Computed values

## GeN<sub>4</sub>Si<sub>2</sub> in Pm, #6, external pressure of 6 GPa
PBEsol results
computed bandgap: 3.9 eV

## 4H-SiC in P63mc, +1.5% biaxial strain in the (0001) plane
PBE results
average electron effective mass: 0.34 m₀
experiment: unstrained SiC (4H, P63mc): electron mass 0.36 m_e (300 K)

## ZnSiS3 in Cc, +3% uniaxial strain along [001]
PBEsol results
distance from S to its farthest first-shell neighbor: 2.433 Å
mean transverse normal strain: -0.867 %

## AuCeSb<sub>2</sub> in P4/nmm, #129
LDA results
remark: doubtful: it includes the strain energy of another functional's geometry
formation energy: -0.7 eV per atom

## cubic HfO<sub>3</sub>Sr
r2SCAN results
average volume per atom: 14 Å3/atom

## Hf3Ti3C4 in P3m1
MACE-MPA-0 (machine-learned potential) results
formation energy: -0.7 eV per atom

## Hf3Ge2 in P4/mbm, -3% biaxial strain in the (110) plane
r2SCAN results
(110) out-of-plane strain: 2.368 %

## AlIn<sub>2</sub>P<sub>3</sub> in P3m1, #156, using the In<sub>2</sub>AlAs<sub>3</sub> cell parameters
r²SCAN+rVV10 results
lowest optical-branch frequency at the BZ center (negative for an imaginary mode): 55.80 cm^-1